Calculated properties

Within PBE0@PBE, Sn2Ge2SeTe3 in Pm (ε_biax = +0.5% in the (001) plane) is found to have a theoretical energy band gap of 1.43 eV.

A 2D sheet of GeSnS4 was studied in HSE06+D3(BJ), where its theoretical energy band gap equals 1.87 eV.